At the r2SCAN level, trigonal GaGeHSr in No. 156 (at 300 K) shows a frequency below which heat is carried in 100 nm grains (50%) of 80 cm-1 and a frequency below which heat is carried in 100 nm grains (90%) of 137 cm-1. At the r2SCAN+rVV10 level, rhombohedral thallium bismuth ditelluride (TlBiTe₂) in No. 166 (at 300 K) shows a frequency below which heat is carried in 100 nm grains (50%) of 31 cm-1 and a frequency below which heat is carried in 100 nm grains (90%) of 89 cm-1. At the r2SCAN+rVV10 level, Cs2Ba2US6 in C2/m (at 600 K) shows a frequency below which heat is carried in 100 nm grains (50%) of 38 cm-1 and a frequency below which heat is carried in 100 nm grains (90%) of 114 cm-1. At the r2SCAN+rVV10 level, rhombohedral ErKS₂ in No. 166 (at 600 K) shows a frequency below which heat is carried in 100 nm grains (50%) of 72 cm-1 and a frequency below which heat is carried in 100 nm grains (90%) of 133 cm-1.